{"compound": "ordered In0.5Ga1.5BiN3", "space_group": "P31m", "method": "PET-OMat-S (machine-learned potential)", "C11 [GPa]": 186.9, "C12 [GPa]": 66.82, "C13 [GPa]": 69.31, "C33 [GPa]": 179.9, "C44 [GPa]": -9.19}